First-principles data

DFT (PBEsol) run on NiF3 (Pm-3m), on the lattice of TiF3 finished: transverse speed of sound in a polycrystal = 3.477 km/s, elastic Debye temperature = 456.8 K
PET-OMAD-S (machine-learned potential) run on HfV2C2 (C2) finished: transverse speed of sound in a polycrystal = 3.750 km/s, elastic Debye temperature = 545.3 K
DFT (PBEsol) run on Ti2SiCrC4 (P3m1) finished: transverse speed of sound in a polycrystal = 3.841 km/s, elastic Debye temperature = 568.2 K
DFT (r2SCAN) run on CaCd2SSe2 (Imm2) finished: transverse speed of sound in a polycrystal = 1.525 km/s, elastic Debye temperature = 166.2 K
SevenNet-0+D3(BJ) (machine-learned potential) run on SnSc2Se2Te2 (P1) finished: transverse speed of sound in a polycrystal = 1.733 km/s, elastic Debye temperature = 192.1 K
DFT (PBEsol) run on GaBPAs (R3m) finished: transverse speed of sound in a polycrystal = 4.012 km/s, elastic Debye temperature = 515.6 K
PET-OMat-S (machine-learned potential) run on Sr3Cd2SnGe (C2/m) finished: transverse speed of sound in a polycrystal = 1.682 km/s, elastic Debye temperature = 175.2 K
MACE-MPA-0 (machine-learned potential) run on Cu2CdGeSeS3 (P1), P1 ordering, 50% unlike pairs finished: transverse speed of sound in a polycrystal = 2.152 km/s, elastic Debye temperature = 259.6 K